DFT results

| formula | space group | system | theory | result | experiment |
|---|---|---|---|---|---|
| Zn5MgSe6 | P3m1 | with the lattice vectors of MgZn5S6 | HSE | calculated smallest direct gap 3.182 eV | - |
| RhB | I41md | - | GGA-PBEsol | resistivity times mean free path, ρλ (in the basal plane) 18.09 10⁻¹⁶ Ω m²; resistivity times mean free path, ρλ (along c) 18.96 10⁻¹⁶ Ω m² | - |
| Ca3S2Se | P-3m1 | - | PET-OMat-S (machine-learned potential) | volume 24.4 Å³/atom | - |
| rhombohedral perovskite potassium metaniobate | - | - | r²SCAN | mean lattice thermal conductivity at 300 K 9.325 W/(m K); lattice thermal conductivity across the c axis at 300 K 9.507 W/(m K); lattice thermal conductivity along the c axis at 300 K 8.961 W/(m K); mean lattice thermal conductivity at 300 K with a single isotope of each element 9.381 W/(m K) | KNbO3 (orthorhombic, Amm2): thermal conductivity = 4 W/(m K) |